DFT results

1. the gas-phase protolysis NiCl2 + HCOOH → Ni(HCOO)Cl + HCl: ωB97X-D3(BJ) Ni-O distance (new bond, first product) 1.99 angstrom, Mayer bond index for the Ni-O bond formed in the first product 1.04, q_Hirshfeld(Ni) in product 1 0.48 e, length of the newly formed H–Cl bond in the second product 1.28 angstrom, Mayer bond order (MBO) of the newly formed H–Cl bond in the second product 0.99
2. Si2N2O (space group Cmc21), Sn on Si's site, charge -1, spin 1/2, about C1 symmetry, nucleus: Si with 1 O at 1.62 Å and 3 N at 1.72 to 1.75 Å, 3.02 Å from the atom with the most spin: HSE06 (remark: this charge is never the stable one) site spin magnetisation (Voronoi-cell integration) 0.004 electrons, s-projected spin magnetization within the atom's PAW sphere -0.001 electrons, local p-channel spin population (PAW-sphere projection) -0.002 electrons, d contribution to the site's PAW-sphere spin magnetisation -0.001 electrons
3. diamond cubic Si (space group Fd-3m), Al on Si's site next to Ga on Si's site, charge 0, atom: Si with 3 Si at 2.34 to 2.37 Å and 1 Al at 2.40 Å, 2.4 Å from the defect: PBEsol ΔSCF on r²SCAN geometries (remark: such values missed their lab check; one k-point can split like atoms by about 0.3 eV; the frozen core may make Si's shifts 10 to 20% too large) Si 2p core-level shift relative to the perfect crystal -0.43 eV
4. single fluorine adatom on the clean tantalum-terminated (0001) surface of θ-TaN: r²SCAN+rVV10 (remark: this method missed its lab check on barriers; the slab's magnetism may be an artefact) adatom migration barrier for hopping in the most favourable direction 0.606 eV
5. unimolecular gas-phase decomposition of GeH(OH) to GeH + OH: PBE0-D3(BJ)//ωB97X-D3(BJ) (remark: not checked against measurements) dissociation energy at 0 K 4.16 eV
6. pristine CoSi2(111) terminated by a complete Si–Co–Si triple layer, surface Si atom (bonded to 3 Co and 3 Si, and to Ga of the adsorbate; level with the adsorbate-free surface's top heavy atom) beside reacted GaEt3 (split into C4H10Ga (on Co and Si) and C2H5 (on Si)), adsorption density 0.91 nm⁻²: r²SCAN on r²SCAN+rVV10 geometries (remark: other products may be lower) Bader charge on Si in the ground state 0.39 e, QTAIM charge of Si in the presence of the core hole, including the hole's charge -0.46 e
7. amorphous In-Ga-O with In:Ga = 1:5, In atom (neighbours O at 2.09, 2.12, 2.16, 2.19 and 2.29 Å; nearest metal Ga at 3.05 Å; 5.21 Å from the defect) at an O vacancy holding one H (charge 0; as H on metal; the missing O was bonded to 3 Ga; nearest metals Ga at 1.8 Å, Ga at 2.0 Å, Ga at 2.7 Å, Ga at 3.1 Å and Ga at 3.4 Å): HSE06 on r²SCAN geometries (remark: a learned potential made the glass; this form is never the stable one in HSE06) s-projected atomic spin population (PAW sphere) 0.002 electrons, l = 1 projected spin population in the atom's PAW augmentation sphere -0.001 electrons, l = 2 spin population in the atom's PAW augmentation sphere 0.000 electrons
8. amorphous HfO2 with 6.7 OH per nm², reaction O-H* + MoO2Cl2 → O-MoO2Cl* + HCl at a full inhibitor layer of aniline (bound by aniline + OH* → C6H6N* + H2O; 4.2 per nm²), less one molecule per cell,, 1.19 nm² cell: rev-vdW-DF2//r²SCAN+rVV10 (remark: not checked against measurements; one patch of a glass that a learned potential made) reaction energy between isolated reactants and isolated products -0.22 eV
9. oxygen vacancy, low-density amorphous InGaZnO4, 5.24 g/cc, realization no. 2 of the 168-atom cell: HSE06 (relaxed in HSE06) + transition-state theory with r²SCAN prefactors (remark: a learned potential made the glass; not checked against measurements) log10 of the defect diffusivity in cm²/s, charge +2, 100 °C -22.8, log10 of the defect diffusivity in cm²/s, charge +2, 200 °C -18.4, log10 of the defect diffusivity in cm²/s, charge +2, 300 °C -15.6, log10 of the defect diffusivity in cm²/s, charge +2, 400 °C -13.7
10. the reaction CHOH* → CH* + OH* on Mo(110): r²SCAN+rVV10//rev-vdW-DF2 (remark: the same calculation in rev-vdW-DF2 missed its lab check) forward activation barrier from the adsorbed reactant 0.21 eV
11. gas-phase ion-pair formation e⁻ + Htfac → CF3C(OH)CHCO⁻ (rearranged) + CH3⁺ + e⁻, parent molecule: trifluoroacetylacetone (enol): B2GP-PLYP-D3(BJ)//ωB97X-D3(BJ) (remark: not checked against measurements) 0 K thermochemical threshold energy 9.97 eV
12. gaseous ZnH(OEt), name: ethoxohydridozinc: B2GP-PLYP-D3(BJ)//ωB97X-D3(BJ) (remark: not checked against measurements) IE_v 9.63 eV, adiabatic IP 9.25 eV
13. Br⁻ + SeO⁺ ion-pair channel of gas-phase SeOBr under electron impact: r²SCAN-D4//ωB97X-D3(BJ) (remark: not checked against measurements) 0 K thermochemical threshold energy 8.81 eV
14. two-atom system of uncharged Be and Sr in free space, head-on impact, CM-frame energies, lowest electronic state obtained: scalar-relativistic CCSD(T) (remark: not checked against measurements) closest-approach distance at 30 eV 1.100 angstrom, closest-approach distance at 100 eV 0.790 angstrom, closest-approach distance at 300 eV 0.543 angstrom, closest-approach distance at 1000 eV 0.3443 angstrom, closest-approach distance at 3000 eV 0.201 angstrom
15. an isolated pair of neutral Ag and Tl atoms, lowest electronic state found, relative to the separate atoms: scalar-relativistic ωB97M-V (remark: not checked against measurements; lacks spin-orbit coupling, which matters here) interaction potential at an internuclear distance of 1.2 Å 137.2 eV, interaction potential at an internuclear distance of 1.3 Å 90.53 eV, interaction potential at an internuclear distance of 1.4 Å 59.47 eV, interaction potential at an internuclear distance of 1.5 Å 38.58 eV, interaction potential at an internuclear distance of 1.6 Å 24.90 eV, interaction potential at an internuclear distance of 1.8 Å 9.549 eV
16. diffusion of the Mo vacancy along the coincidence interface of tetragonal MoSi2(110) with bcc Ta(110), 3:7 coincidence cell, rotation angle 24.7°, Ta strained by 1.4% and -3.1%: r²SCAN (remark: this method missed its lab check; an idealized interface) segregation energy relative to the same defect in bulk MoSi2 (negative = favourable) -1.22 eV
17. gas-phase reaction Rh(Me-amd)(cod) + H2 → RhH(cod) + HMe-amd, Me-amd: N,N'-dimethylacetamidinato, cod: 1,5-cyclooctadiene: ωB97M-V//PBE0-D3(BJ) (remark: not checked against measurements) reaction enthalpy ΔHr at T = 298 K 132.0 kJ/mol, reaction Gibbs energy, ΔrG, at T = 298 K and p = 1 bar 110 kJ/mol, reaction Gibbs energy, ΔrG, at T = 500 K and p = 1 bar 94 kJ/mol, reaction Gibbs energy, ΔrG, at T = 700 K and p = 1 bar 78 kJ/mol
18. surface step IrH* + H* → Ir* + H2* on IrAl(110) terminated by both Al and Ir: r²SCAN+rVV10//rev-vdW-DF2 (remark: this method puts whole depositions too far uphill) ΔE of reaction with adsorbates at infinite separation 1.31 eV
19. reaction MoCl(g) + e⁻ → Mo⁺(g) + Cl⁻(g) + e⁻: r²SCAN-D4//ωB97X-D3(BJ) (remark: not checked against measurements) 0 K thermochemical threshold energy 7.67 eV
20. NiAl (space group Pm-3m), unsupported (100) film with a thickness of 0.43 nm, made, 3 atomic layers, Al-terminated on both sides, T = 300 K, transport along [010], projected onto atomic spheres: r²SCAN proportion of the total ballistic conductance G_bal in atomic plane 1 from the top (a plane of aluminum) 14.7 %, proportion of the total ballistic conductance G_bal in atomic plane 2 from the top (a plane of nickel) 70.5 %
21. amorphous 1:3:6 indium-gallium-zinc oxide, Ga atom (neighbours O at 1.83, 1.86, 1.88 and 1.90 Å; nearest metal Zn at 2.94 Å; 4.5 Å from the defect) at an O vacancy (charge +1; the missing O was bonded to 4 Zn; nearest metals Zn at 1.9 Å, Zn at 2.0 Å, Zn at 2.8 Å, Zn at 2.9 Å and Zn at 3.2 Å): HSE06 on r²SCAN geometries (remark: not checked against measurements; a learned potential made the glass; this method's Ga and In couplings were 30 to 70% too small in two measured radicals; the isotropic part lacks core polarization; this form is never the stable one in HSE06) isotropic average Tr(A)/3 of the ⁶⁹Ga hyperfine tensor 39.2 MHz, smallest-magnitude principal value of the ⁶⁹Ga hyperfine tensor 37.9 MHz, intermediate-magnitude ⁶⁹Ga A-tensor principal component 38.1 MHz, ⁶⁹Ga hyperfine tensor eigenvalue of greatest magnitude 41.6 MHz
22. Lu-rich antiphase boundary on (1 0 1) with displacement vector 1/2[1 -1 0] in L12 Al3Lu: RPBE (remark: not checked against measurements) antiphase boundary energy at the chemical potential of elemental Al 0.770 J/m2
23. a-Al2O3 (7.2 F/nm²), Cl atom (in BCl2; bonded to B; Cl-B 1.84 Å) of reacted BCl3 (split into BCl2 (on O) and Cl (on Al)), adsorption density 0.90 nm⁻²: HSE06 ΔSCF on r²SCAN+rVV10 geometries (remark: not checked against measurements; one small patch, and a learned potential made the glass; the surface is metastable, as it has a lower form; other products may be lower) chemical shift ΔEb of the chlorine 2p3/2 binding energy relative to chlorine bonded to boron in BCl3 vapour -0.85 eV
24. amorphous form of Ga2O3, Ga atom (bonded to 4 O; 3.99 Å from the defect) at interstitial H (charge -1; as a hydroxyl; nearest metals Ga at 2.4 Å, Ga at 2.4 Å, Ga at 2.5 Å, Ga at 2.8 Å and Ga at 3.2 Å): LAK on r²SCAN geometries (remark: such values missed their lab check; a learned potential made the glass; metals trap two of the electrons, and in HSE06 such forms are almost never as stable as charge +1; includes a lasting rearrangement of the glass; the sign means little, as η is near 1) ⁷¹Ga NMR quadrupolar coupling parameter C_Q -18.0 MHz
25. layered hexagonal phase of AlN with a lutetium cation fraction of 16.7%, constrained to stay flat, zero external stress, random alloy modelled by one Al40Lu8N48 SQS: LDA (remark: not checked against measurements) lattice parameter a 3.368 angstrom, c 4.259 angstrom
26. the gas-phase reaction SiMe2 → SiMe + Me: r²SCAN-D4//PBE0-D3(BJ) bond dissociation enthalpy, ΔH_298 287.3 kJ/mol
27. Ca3Al2Si2 (space group Immm), structure optimized with r2SCAN, axes chosen so that c > b > a: LAK vF (Fermi-surface average) 5.27 ×10⁵ m/s
28. reaction Si(CH3)(N(C(CH3)(NCH3))(CH3))* → Me-amd* + SiCH3* on Ni(111), Me-amd: N,N'-dimethylacetamidinate: rev-vdW-DF2 (remark: not checked against measurements) ΔE of reaction with adsorbates at infinite separation -0.12 eV
29. Cu(111) (clean) vs. a-HfO2 (6.7 OH nm⁻²), initial uptake of trichloro(cyclopentadienyl)hafnium after the inhibitor (dimethylamino)trimethylsilane (100 Pa; a full layer wherever it stays), p_precursor = 10 Pa: transition-state theory on rev-vdW-DF2//r²SCAN+rVV10 (no better than guessing on published processes) (remark: this method missed its lab check on sticking probabilities; first steps on ideal surfaces, not a film's selectivity; one patch of a glass that a learned potential made; the limits are for a further step that takes 1 s or no time; this approach missed its lab check on selectivity; uptake on HfO2 is rough) lower limit of log10 of the uptake-rate ratio Cu(111)/HfO2 at 150 °C -0.5, lower limit of log10 of the uptake-rate ratio Cu(111)/HfO2 at 250 °C -2.6, maximum log10 ratio of uptake rates, Cu(111) over HfO2, at 150 °C (upper bound) 9.1, maximum log10 ratio of uptake rates, Cu(111) over HfO2, at 250 °C (upper bound) 7.9
30. reaction RuO(dmbd)* → Ru(dmbd)* + O* on Ru(10-15), dmbd: 2,3-dimethylbutadiene: harmonic transition-state theory on RPBE//rev-vdW-DF2 (remark: the barrier may be too low, as DFT didn't follow the whole path) log10 of the forward rate constant in s⁻¹ at 200 °C 9.1, log10 of the forward rate constant in s⁻¹ at 300 °C 9.8, log10 of the forward rate constant in s⁻¹ at 400 °C 10.3, 300 °C reverse rate constant per site at unit coverages, log10(k/s⁻¹) 5.3
31. a-SiO2 (4.1 OH/nm²), reaction O-H* + HfCl4 → O-HfCl3* + HCl at a full inhibitor layer of butyltrihydroxysilane (bound by Si(nBu)(OH)3 + H* → SiC4H11O2* + H2O; 2.8 per nm²), less one molecule per cell,, in-plane cell area 1.45 nm²: rev-vdW-DF2//r²SCAN+rVV10 (remark: not checked against measurements; one patch of a glass that a learned potential made; the slab has a lower form; the top may be a constrained point on the way into the layer) transition-state level, with the zero of energy at the separated reactants -0.83 eV, barrier height measured from the adsorbed state 0.56 eV, ΔE‡ shift of the TS level by the inhibitor (inhibited − uninhibited, best site on each) -0.37 eV
32. Cu2O(100) with 5.6 bridging OH per 100 Å² (model for the native oxide on copper), reaction Ru(PhEt)(Et-chd) → Ru(PhEt)* + Et-chd (Ru(PhEt)(Et-chd) = (1-ethyl-1,4-cyclohexadiene)(ethylbenzene)ruthenium), cell footprint 1.43 nm², gas pressure set to 10 Pa: transition-state theory on HSE06-D3(BJ)//r²SCAN+rVV10 (remark: r2SCAN+rVV10 missed its lab check on sticking probabilities; a higher saddle may lie on the way; a lower path may exist; crowded by its periodic images; with estimated vibrations) log10(net TOF / s⁻¹) at 150 °C, without competing reactions -17.3, log10(net TOF / s⁻¹) at 250 °C, without competing reactions -14.1, log10(net TOF / s⁻¹) at 350 °C, without competing reactions -12.2, log10(net TOF / s⁻¹) at 450 °C, without competing reactions -10.9